Simulation summary

[RPBE + transition-state theory with r2SCAN vibrations] dizirconium silicide (Zr₂Si) (space group I4/mcm, no. 140), 0.2 at.% excess Zr (remark: the same calculation in r2SCAN missed its lab check on diffusion in compounds; a lower path may exist): Arrhenius activation energy at 300 °C of the net-transport (not tracer) diffusivity of Zr (in the basal plane) = 4.94 eV, log10 of the net-transport (not tracer) diffusivity of Zr in cm²/s at 100 °C (in the basal plane) = -69.0, log10 of the net-transport (not tracer) diffusivity of Zr in cm²/s at 300 °C (in the basal plane) = -45.9, log10 of the net-transport (not tracer) diffusivity of Zr in cm²/s at 400 °C (in the basal plane) = -39.3